Calculated properties

MnNpBr6 [R-3, #148] by DFT-HSE06 => theoretical least direct gap 2.48 eV
MgMn4O8 [R-3m] by DFT-HSE06 => theoretical least direct gap 1.43 eV
KAgPuCl5 [C2/c, #15] by DFT-HSE06 => theoretical least direct gap 3.50 eV
BaCeAgTe2Se [Cmcm, #63] by DFT-HSE06 => theoretical least direct gap 2.11 eV
Na3LiZnTeO6 [C2, #5] by DFT-HSE06 => theoretical least direct gap 4.38 eV, theoretical band gap with spin-orbit coupling 4.30 eV, theoretical least direct gap with spin-orbit coupling 4.38 eV
SrNi2Sn2O7 [I4/mmm, #139] by DFT-HSE06 => theoretical least direct gap 3.25 eV, theoretical band gap with spin-orbit coupling 3.25 eV
Mn4CrF10 [R-3m] by r²SCAN+U => theoretical least direct gap 1.50 eV
TlLaZnSe3 [Cmcm, #63] by DFT-HSE06 => theoretical least direct gap 2.57 eV, theoretical band gap with spin-orbit coupling 2.46 eV, theoretical least direct gap with spin-orbit coupling 2.48 eV
Ti2RhIrSb2 [Pm, #6] by DFT-r2SCAN => theoretical least direct gap 1.00 eV, theoretical band gap with spin-orbit coupling 0.92 eV
OsBr2Cl2 [Cmmm] by r²SCAN+rVV10 => theoretical least direct gap 0.88 eV, theoretical band gap with spin-orbit coupling 0.73 eV
cubic ye'elimite (Ca4Al6O12(SO4)) [I-43m, #217] by DFT-r2SCAN => theoretical least direct gap 4.75 eV
Li2Mn(SO4)2 [P21/c] by DFT-HSE06 => theoretical least direct gap 6.42 eV